Simulation summary

Q: What does r2SCAN0 give for NaLaOsH6 (F-43m)?
A: The calculated largest spacing between adjacent energy levels near the Fermi level is 4.748 eV and the calculated energy separation between the highest filled and lowest empty states is 4.748 eV.

Q: What does DFT-PBEsol give for V3Cr2W3 (Fmmm)?
A: The volume is 13.6 Å³/atom.

Task: estimate the HISS+SOC result for the (100) surface plane of CaAg$_3$In (No. 107) (slab thickness = 10.3 Å) (remark: doubtful: it includes the strain energy of another functional's geometry).
Answer: E$_{surf}$ 0.73 J/m2

Q: What does hybrid DFT (HSE06) give for the (11$\bar{2}$0) surface plane of PtNi$_2$Si$_3$ (No. 160) (slab thickness = 7.4 Å) (remark: doubtful: the cells may differ in a second way, such as a distortion that only some of them made, so their differences needn't come from the stated change)?
A: The WF is 4.90 eV.

Q: What does hybrid DFT (HSE06) give for the (110) surface of TaO (Pm-3m) (9.9 Å film)?
A: The average DOS within approximately ±0.2 eV of the Fermi level is 0.344 states/eV per atom.

Task: estimate the hybrid DFT (HSE06) result for Zr$_4$Cd$_2$O (No. 2).
Answer: average DOS within approximately ±0.4 eV of the Fermi level 0.602 states/eV per atom

Q: What does DFT-PBEsol give for CdHg$_3$SSe$_3$ (No. 38)?
A: The bulk modulus is 54 GPa.

Q: What does mBEEF give for ZrSe (No. 63)?
A: The volume is 19.7 Å³/atom.